DFT results

vacancy-ordered double perovskite cesium tin(IV) bromide in Fm-3m by r²SCAN0 → theoretical lowest direct bandgap 3.380 eV
NbPb$_2$ScO$_6$ in Amm2, (100) biaxial strain, ε$_∥$ = -4.5%, ε$_⊥$ = 0 by GGA-PBEsol (remark: doubtful) → electron effective mass 1.03 m₀
CrZn3As2Cl2 in Cmm2, +2.25% shear strain between [010] and [001] by GGA-PBEsol → theoretical VBM–CBM gap 0.00 eV
alpha-PbO2-type titania, +1.5% equibiaxial strain in (010) by vdW-DF-cx → direction-averaged hole mass m$_h$ (harmonic mean) 1.927 m₀, strain-induced change in total energy 5.210 meV/atom, mean in-plane stress (negative in compression) 5.462 GPa [experiment: unstrained TiO2 (anatase, I41/amd): hole mass = 0.8 m_e]